Simulation summary

## the gas-phase dissociative ionization e⁻ + SbCl2(NHtBu) → SbCl2 + NHtBu⁺ (rearranged) + 2 e⁻
PBE0-D3(BJ)//ωB97X-D3(BJ) results
remark: not checked against measurements
thermochemical threshold at 0 K: 7.56 eV